DFT results

WCoSi (space group No. 62), (100) surface, 12.0-Å-thick slab; PW91 (remark: doubtful: it includes the strain energy of another functional's geometry); E_surf: 3.1 J/m2
NbAsP (space group No. 12), (100) surface, 8.0-Å-thick slab; MACE-MPA-0 (machine-learned potential); E_surf: 1.4 J/m2
Ge2SiN4 (space group No. 11), (010) surface, 7.5-Å-thick slab; DFT (LDA); E_surf: 2.6 J/m2
B2 ZrRu (space group Pm-3m), (110) surface, 13.7 Å film; DFT-PBE (remark: doubtful: it includes the strain energy of another functional's geometry); E_surf: 2.1 J/m2
HfWO4 (space group No. 123), (101) surface, 11.4-Å-thick slab; DFT-PBEsol; E_surf: 1.1 J/m2
ordered Cd0.5Zn0.5Te (space group No. 156), (11-20) surface, 6.6-Å-thick slab; DFT-PBEsol; E_surf: 0.3 J/m2
NaLaTe2 (space group No. 166), (10-10) surface, 7.9-Å-thick slab; DFT-PBEsol; E_surf: 0.7 J/m2
rutile tungsten dioxide (space group No. 136), (110) surface, 14.0-Å-thick slab; DFT-r2SCAN; E_surf: 1.8 J/m2
TaV4 (space group No. 12), (110) surface, 12.2-Å-thick slab; PET-OMAD-S (machine-learned potential); E_surf: 2.5 J/m2
YAl2N3 (space group No. 11), (100) surface, 11.1-Å-thick slab; DFT-r2SCAN; E_surf: 2.9 J/m2
hexagonal zinc sulfide, (10-10) surface, 16.7-Å-thick slab; LAK (remark: doubtful: it includes the strain energy of another functional's geometry); E_surf: 0.5 J/m2
lithium aluminate (space group No. 92), (001) surface, 11.0-Å-thick slab; DFT-PBEsol; E_surf: 1.7 J/m2
B33 ZrNi (space group Cmcm), (001) surface, 10.2 Å film; revPBE (remark: doubtful: it includes the strain energy of another functional's geometry); E_surf: 2.0 J/m2
In3P2Sb (space group No. 119), (100) surface, 10.8-Å-thick slab; PET-OMat-S (machine-learned potential); E_surf: 0.4 J/m2
Tl2ClBr (space group R-3m), (11-20) surface, 4.5 Å film; PET-MAD-S 1.6 (machine-learned potential); E_surf: 0.1 J/m2
TaNb2N3 (space group No. 38), (010) surface, 5.9-Å-thick slab; PET-OMat-S (machine-learned potential); E_surf: 2.6 J/m2
In2AlP2Sb (space group No. 44), (100) surface, 4.2-Å-thick slab; DFT-PBEsol; E_surf: 0.5 J/m2
In2GaSb3 (space group I-4m2), (100) surface, 4.6 Å film; PET-OMat-S (machine-learned potential); E_surf: 0.3 J/m2
HfVN2 (space group No. 187), (11-20) surface, 7.4-Å-thick slab; PET-OMAD-S (machine-learned potential); E_surf: 2.4 J/m2
bismuth antimonide (space group No. 160), (11-20) surface, 9.0-Å-thick slab; DFT-PBE; E_surf: 0.3 J/m2
TaW2 (space group Fmmm), (001) surface, 20.3 Å film; DFT-PBEsol; E_surf: 3.5 J/m2
Cs4PF (space group No. 31), (100) surface, 11.4-Å-thick slab; DFT-PBEsol; E_surf: 0.2 J/m2
manganese bismuth (space group No. 194), (11-20) surface, 4.1-Å-thick slab; DFT-PBEsol (remark: doubtful: it includes the strain energy of another functional's geometry); E_surf: 0.9 J/m2
hcp hafnium (space group No. 194), (10-10) surface, 10.9-Å-thick slab; PET-OMAD-S (machine-learned potential); E_surf: 1.8 J/m2